Computed values

When a vacancy of O at the head-to-tail 90° domain wall on (101) in tetragonal PbTiO3 (q = +2, defect at (x, y, z) = (0.5, 0.5, 0) in the nonpolar parent cell, 1 defect/89 Å² of DW) is calculated with LDA on r2SCAN+rVV10 geometries (remark: not checked against measurements; the periodic cell distorts the wall's potential step; uncorrected for its images' field, which can attract the wall), the defect binding energy at the domain wall, where positive values favour binding is 0.092 eV and the defect energy offset between the two domains, magnitude is 0.407 eV.